Calculated properties

- yttrium tantalum niobium oxide Y2TaNbO8 (C2, No. 5), neutral Nb self-interstitial (Nb_i), 24-atom cell, from the pure elements: SevenNet-0 (machine-learned potential) defect formation enthalpy ΔH_f 3.8 eV
- YHg intermetallic (Pm-3m, No. 221), neutral Hg self-interstitial (Hg_i), 32-atom cell, Y-rich: DFT (PBEsol) defect formation enthalpy ΔH_f 3.4 eV
- GaAl2PAs2 (P3m1), neutral Li interstitial, 24-atom cell, from the pure elements: DFT-LDA (remark: doubtful: it includes the strain energy of another functional's geometry) defect formation enthalpy ΔH_f 0.2 eV
- HfTa4C5 (tetratantalum hafnium pentacarbide) (C2/m, No. 12), neutral antisite Hf on the Ta sublattice (Hf_Ta) (site 1 of 2), 30-atom cell, from the pure elements: DFT (PBEsol) defect formation enthalpy ΔH_f -0.7 eV
- hafnium zirconium titanium nitride HfZrTiN3 (P3m1, No. 156), neutral N-site vacancy (V_N) (next to 3 Hf and 3 Ti), 24-atom cell, from the pure elements: PET-OMAD-S (machine-learned potential) defect formation enthalpy ΔH_f 3.2 eV
- magnesium cadmium zinc oxide Mg2CdZnO4 (P3m1, No. 156), neutral Zn-site vacancy (V_Zn), 32-atom cell, from the pure elements: DFT-LDA defect formation enthalpy ΔH_f 6.6 eV
- InAs (Imm2), neutral In-on-As antisite, under +2.25% of biaxial strain in the (110) plane, 32-atom cell, As-rich: PET-OMat-S (machine-learned potential) defect formation enthalpy ΔH_f 2.2 eV
- AsNb3P3Ta (Cm, No. 8), neutral antisite P on the Nb sublattice (P_Nb) (site 1 of 3), 24-atom cell, from the pure elements: r2SCAN meta-GGA defect formation enthalpy ΔH_f 4.4 eV